ωB97M-V/SMD//B3LYP-D4 with no outer waters and a literature proton hydration energy gives the aqueous equilibrium [Ni(NO3)(H2O)5]⁺ ⇌ [Ni(NO3)(OH)(H2O)4] + H⁺ (ligand, in any protonation state: nitrate) (remark: this method missed its lab check; the method's mean absolute error on like measurements is 4.1 log units) a −log K$_a$ at 25 °C of 11.1 and a standard Gibbs free energy of reaction at 25 °C of 63.2 kJ/mol.

PBEsol at r2SCAN's lattice predicts that C on N's site next to P on Si's site in beta-Si3N4 (space group P63/m) (charge 0, C1 symmetry) has a C–P bond length at the defect of 1.664 Å.

LC-ωPBE-D3(BJ)/SMD//B3LYP-D4 with no outer waters gives the aqueous conversion of [Cu(H2O)6]²⁺ (octahedral, doublet) to [Cu(H2O)5]²⁺ (square pyramidal, doublet) (reaction balanced with liquid water) (remark: not checked against measurements) a standard-state Gibbs free energy change (25 °C) of -0.2 kJ/mol.

scalar-relativistic CCSD(T) gives an isolated neutral Sc–Mo atom pair (state: lowest found, energy reference: free atoms) (remark: not checked against measurements) an interaction energy at a separation of 1.5 Å of 7.877 eV and an interaction energy at a separation of 1.6 Å of 3.879 eV.

HSE06 ΔSCF predicts that a C atom (bonded to 3 Si at 1.78 to 1.81 Å; 1.9 Å from the defect's centre; 1.2 Å into the 4H-SiC from the interface) at interstitial H (charge -1; 0.6 Å into the amorphous SiO2 from the interface) in a stack of SiO2 on 4H-SiC(1-100) (remark: atoms' shifts narrowly missed their lab check; one small model of the interface; the H stays a proton, with its electrons on the stack's own atoms) has a C 1s core-level shift relative to the same atom in the defect-free structure of -3.55 eV.

r²SCAN predicts that O bound to the Si vacancy in Pd$_2$Si (space group P$\bar{6}$2m, No. 189) (the lowest of the inequivalent Si sites, O next to 1 Si, host Si displaced off the lattice sites, including the vacancy's formation, O taken from H2O with release of H2, removed Si referred to the pure element) (remark: not checked against measurements) has an E$_{sol}$ (no ZPE) of 3.61 eV and a ZPE-corrected solution energy of 3.36 eV.

r2SCAN+rVV10 predicts that a pseudomorphic Rh overlayer on Hf(0001) (remark: this method missed its lab check on wetting; the slab's magnetism may be an artefact) has an incremental formation energy per atom of layer 1 vs. unstrained bulk metal (negative values indicate wetting) of -0.90 eV, an energy per atom to add ML 2, referenced to strain-free bulk metal of 1.39 eV, an energy per atom to add ML 3, referenced to strain-free bulk metal of 0.45 eV, a γ(1 ML/substrate) − γ(bare substrate), with μ$_{metal}$ = E$_{bulk}$ of -1.64 J m-2, a binding energy per atom of the first monolayer relative to free atoms (positive = bound) of 6.69 eV and a subsurface burial energy of the first monolayer, per atom (negative if burial is favored) of -0.08 eV.

r2SCAN+rVV10 predicts that the band of the Si-O stretch of OH bonded to Si (mixed with the motion of the slab's own bonds; the higher in wavenumber of 2 such; one mode per cell) at the reacting site after the step O-H* + MoOCl4 → O-MoOCl3* + HCl on OH-terminated α-cristobalite SiO$_2$(101) with 4.9 single Si-OH groups per nm² (simulation cell of 1.6 nm²) (remark: not checked against measurements; the product may have lower forms) has an infrared intensity per cell for polarization perpendicular to the surface of 200 km/mol.

PBEsol gives defective monoclinic Hf$_{0.5}$Zr$_{0.5}$O$_2$ (P21/c) containing non-charge-compensated O vacancies, 3.12% of O sites (Hf$_{16}$Zr$_{16}$O$_{62}$ SQS supercell, one configuration, matched to the polar phase's (111) plane at +2% biaxial strain, own lowest-energy orientation) (remark: not checked against measurements) a shortest pseudocubic lattice parameter of 4.937 Å, a middle pseudocubic lattice parameter of 5.094 Å and a longest pseudocubic lattice parameter of 5.316 Å.

r²SCAN predicts that a Zn atom (bonded to 4 O at 1.90 to 2.11 Å) (the lower in coupling of 2 such) in amorphous InGaZnO4 (cooled at 270 K/ps) (defect-free, quenched sample 2) (remark: such values missed their lab check; a learned potential made the glass) has a C_Q (e²qQ/h) of ⁶⁷Zn of -25.1 MHz and an electric field gradient asymmetry parameter of 0.89.

PBEsol on r2SCAN+rVV10 geometries predicts that a superlattice of alternating rutile TiO$_2$ and SnO$_2$ layers in the (100) orientation (alternating slabs of 3 and 3 cation planes, no applied stress, P2, directions indexed on the ideal rutile cell) (remark: not checked against measurements) has a mean O Born charge Z* parallel to a of -2.45 e, an average Born effective charge of O along the b axis of -2.58 e and an avg. O Born effective charge (BEC, cc component) of -2.78 e.

DD-RSH-CAM gives Al on Ge's site in α-GeTe (space group R3m) (remark: a charge may not be stable; this method missed its lab check on levels) a zero-phonon transition energy for electron capture by the q = 0 defect of 0.31 eV, a structural relaxation energy after a defect of charge 0 captures an electron of 0.08 eV, a peak photon energy emitted if electron capture by the 0 charge state is radiative of 0.23 eV and a free-to-bound emission linewidth at room temperature (electron capture in charge state 0) of 0.15 eV.

rev-vdW-DF2 gives the reaction MoCp(CO)2(NO)* → Mo(cyclo[CCHCHCHCH])(CO)2(NO)* + H* on Mo(110) precovered with 11.4 H per nm² (A = 1.75 nm²) (remark: this method missed its lab check on clean surfaces' barriers; an adsorbed state may be short-lived; the barrier may be too high, as the path starts above the reactants' lowest state) a forward activation barrier from the adsorbed reactant of 1.86 eV.

HSE06 predicts that the Ge-F pair (Ge$_{In}$–F$_{i}$) in cubic In$_2$O$_3$ (charge +1, spin 1/2, on the In site with 6 O at a mean 2.18 Å, about C1 symmetry, nucleus: In with 1 F at 2.14 Å and 6 O at 2.14 to 2.29 Å, 2.29 Å from the atom with the most spin) (remark: a lower, rearranged state exists) has a C$_Q$(¹¹⁵In) of -113 MHz, an asymmetry parameter η of 0.85, an integrated spin magnetization in the atom's Voronoi volume of -0.004 electrons, a net s-electron spin within the atom's projector augmented-wave sphere of -0.002 electrons, a p contribution to the site's PAW-sphere spin magnetisation of -0.003 electrons and an atomic d spin population ρ$_d$ (PAW sphere) of -0.001 electrons.

HSE06 predicts that a Mg-for-Ca substitution in alpha-CaF$_2$ (remark: the carriers may be the host's own; a charge may not be stable; the host's gap may be too narrow) has an E(0/2-) - E$_{VBM}$ of 9.24 eV and an E$_{CBM}$ - E(0/2-) of 0.20 eV.

RPBE//rev-vdW-DF2 gives the reaction CH2CHCO* + O* → CHCHCO* + OH* on Co(0001) (remark: not checked against measurements) a Δ$_r$E for separately adsorbed species of 0.18 eV.